DFT results

Calculations on a (11-20) slab of hexagonal MgPt2Ga (#194) (slab thickness = 10.6 Å) with r2SCAN+SOC yield a workfunction of 4.7 eV.

Calculations on the Se_{S} defect (site 1 of 2) in monoclinic Bi2S3O12 (#15) (1/6 substitution) with DD-RSH-CAM yield a computed largest energy gap near the Fermi level of 7.658 eV and a computed energy gap between occupied and unoccupied states of 7.658 eV.

With PET-OMat-S (machine-learned potential), we obtain for Sn3PbSSeTe2 (I4mm) an atomic volume of 31 Å^3/atom.

With HSE06, we obtain for the Al_{Si} defect in monoclinic MgSnSi2O7 (#5) (1/6 substitution) (remark: doubtful: it includes the strain energy of another functional's geometry) a substitution energy of 2.8 eV.

Calculations on tetragonal Zr2Ge (#140) with rMS-RPBEl yield a density of states within about 0.4 eV of the Fermi energy of 0.568 states/eV per atom.

With HSE06, we obtain for the Zn_{Pt} defect in L12 CrPt3 (#221) (1/24 substitution) a density of states within about 0.4 eV of the Fermi energy of 0.568 states/eV per atom, a spin polarization ratio near the Fermi energy of 20.82 %, a net μ_spin per cell of 25.69 μB and a maximum local spin moment of 3.482 μB.

Calculations on the neutral B_{i} defect in tetragonal MnFe5Co2 (#139) (vs. pure elements, 32 atoms/cell) with PET-OMat-S (machine-learned potential) yield a formation energy E_f of 1.1 eV.

Calculations on orthorhombic lead orthogermanate (#70) with BEEF-vdW yield a formation energy of -1.5 eV/atom.

With HSEsol, we obtain for a (110) slab of tetragonal La5Ag3 (#123) (slab thickness = 13.3 Å) a computed band gap of 0.0 eV.

With PBEsol, we obtain for a thin film exposing the (101) face of PtTe (≈14 Å thick, Te → Se substitution at the outermost Te sites) a mean NN distance of 2.510 Å, a thickness between the outermost atoms of 10.85 Å and a shortest interatomic distance between a substituted site and the remainder of the film of 2.377 Å.

Calculations on the S_{Br} defect (2-fold site) in monoclinic Ag2PbBr4 (#12) (1/16 substitution) with PBEsol yield a substitution energy of 1.4 eV.

Calculations on InAu3Sb (Pmmn) with PET-MAD-S 1.6 (machine-learned potential) yield a bulk modulus B0 of 86 GPa.

Calculations on the Ta_{Ca} defect in tetragonal CaMgSn6 (#123) (1/4 substitution) with r2SCAN+SOC (remark: doubtful: it includes the strain energy of another functional's geometry) yield a substitution energy of 3.1 eV.

Calculations on a (010) slab of monoclinic CuHg2InSe4 (#8) (slab thickness = 6.3 Å) with PBEsol yield an electron affinity of 4.4 eV.

With r2SCAN, we obtain for a (110) slab of cubic LaOH (#216) (slab thickness = 9.9 Å) a surface energy γ of 0.8 J m⁻².

With MN15, we obtain for rhombohedral InGa3P3As (#160) a computed largest energy gap near the Fermi level of 2.645 eV and a computed energy gap between occupied and unoccupied states of 2.645 eV.

With LDA, we obtain for Hg substituting for Na in NaInGe (F-43m) (1 in 8) (remark: doubtful: it includes the strain energy of another functional's geometry) a substitution energy of 1.2 eV.

Calculations on the Au_{Ni} defect in trigonal CoNi2Ga6 (#164) (1/8 substitution) with r2SCAN yield a density of states within about 0.4 eV of the Fermi energy of 0.496 states/eV per atom.

Calculations on trigonal FeCo8Ni3 (#162) with PBEsol yield a transverse acoustic velocity vT in polycrystalline form of 3.461 km/s and a Debye characteristic temperature from elastic data of 525.8 K.

With PET-OMAD-S (machine-learned potential), we obtain for a (010) slab of orthorhombic Pd4Ag (#71) (slab thickness = 7.8 Å) a surface energy γ of 1.6 J m⁻².

Calculations on tetragonal Mg5Au4Ge (#123) with PBEsol yield a formation energy of -0.5 eV/atom.

Calculations on tetragonal Hf2Fe2IrRhIn2 (#115) with N12 yield a density of states within about 0.4 eV of the Fermi energy of 0.401 states/eV per atom.

Calculations on MgSbSe2Br (C2/m) with HISS+SOC yield a computed smallest direct gap of 2.493 eV.

Calculations on the Co_{Rh} defect in cubic Rh2NiSn (#225) (1/16 substitution) with r2SCAN (remark: doubtful: the cells may be in different spin or electronic states, so their differences needn't come from the stated change) yield a density of states within about 0.4 eV of the Fermi energy of 0.723 states/eV per atom, a net μ_spin per cell of 10.61 μB and a maximum local spin moment of 1.633 μB.